DFT results

amorphous InGaZnO4, O atom (bonded to 2 In and 1 Zn; 2.93 Å from the defect) at an O vacancy (charge +2; the missing O was bonded to 1 Ga and 3 Zn; nearest metals Zn at 2.1 Å, Zn at 2.6 Å, Zn at 2.7 Å, Ga at 2.9 Å and In at 3.5 Å) by LAK on r2SCAN geometries (remark: such values missed their lab check; a learned potential made the glass) => ¹⁷O quadrupolar coupling constant C_Q 6.20 MHz